DFT results

YSc2Hf3N6 [C2/m], neutral Hf vacancy (site 2 of 2), 36-atom cell | HSE06 | electronic density of states near the Fermi level (within about 0.4 eV): 0.167 states/eV per atom
Zn2AgMg5 [I4/mcm] | N12 | electronic density of states near the Fermi level (within about 0.4 eV): 0.302 states/eV per atom